Q: What does r²SCAN+D3(BJ) give for an isolated sheet of Zr<sub>3</sub>VTe<sub>8</sub> in R-3m (1 monolayer)?
A: The ΔE<sub>f</sub> is -0.77 eV per atom.

Q: What does r2SCAN meta-GGA give for a substitutional Ge impurity at the Ga site (GeGa) in La<sub>6</sub>AuGa in C2/m (substitution level 1/4)?
A: The a-axis length is 7.836 Å, the lattice parameter b is 7.844 Å, the unit-cell parameter c is 8.952 Å, the average distance from the impurity site to the 8 nearest atoms is 3.233 Å and the relative change in volume per atom is -0.128 %.

Task: estimate the r2SCAN meta-GGA result for a (100)-oriented surface of RhNi<sub>3</sub> in Pmmn (film thickness 8.2 Å).
Answer: γ<sub>surf</sub> 2.04 J m-2

Q: What does r2SCAN meta-GGA give for SrY2F8 in C2/m?
A: The ΔE<sub>f</sub> is -4.44 eV per atom.

Task: estimate the MACE-MPA-0+D3(BJ) (machine-learned potential) result for a substitutional Hf impurity at the Li site (HfLi) in antifluorite Li<sub>2</sub>O (substitution level 1/32) (remark: doubtful).
Answer: substitutional energy 1.96 eV

Q: What does r2SCAN meta-GGA give for a neutral Se interstitial in Sn4S3Se4Te in R3m (24-atom cell, from the pure elements)?
A: The defect formation energy is 1.57 eV.

Task: estimate the DFT-LDA result for neutral interstitial B (B<sub>i</sub>) in ZrCrB in P4/nmm (supercell size: 24 atoms, reference: pure elements) (remark: doubtful: it includes the strain energy of another functional's geometry).
Answer: defect formation energy 0.48 eV

Task: estimate the r2SCAN meta-GGA result for neutral La on the Ca site (LaCa) (site 1 of 2) in Ca<sub>3</sub>Mg<sub>4</sub>La in P4/mmm (supercell size: 32 atoms, reference: pure elements).
Answer: defect formation energy -0.09 eV